DFT results

At the HSE06 level, the Va_Hf–Va_O complex in monoclinic hafnia (P2₁/c, no. 14) (3-fold Hf-coordinated O site, mean distance 2.08 Å, total magnetic moment 2 μB for q = +2 and 1 μB for q = +1) (remark: such energies were too low in their lab check) shows a vertical PL energy, conduction band electron captured by the defect at q = +2 of 3.55 eV. At the HISS level, the N_O defect in sapphire (aluminum oxide) (spin-polarized, total moment 0 μB at charge state +1 and 1 μB at charge state 0) (remark: the spin is unsure; a lower electronic state was found; such values missed their lab check) shows a vertical PL energy, conduction band electron captured by the defect at q = +1 of 1.98 eV and a vertical excitation energy from the VBM to the defect level, initial charge state +1 of 7.46 eV.